Simulation summary

[GGA-PBEsol] ordered Hf0.5Zr0.5Ga3 [I4mm], (114) surface plane: surface energy γ = 1.3 J m⁻²
[r2SCAN+rVV10] La3N5Ru [P4/ncc], (102) surface plane: surface energy γ = 1.3 J m⁻²
[GGA-PBEsol] AlBe2Ir [Fm-3m], (110) surface plane: surface energy γ = 1.6 J m⁻²
[r²SCAN] S2Sc2Se2Te3Y2 [P2/m], (100) surface plane: surface energy γ = 0.4 J m⁻²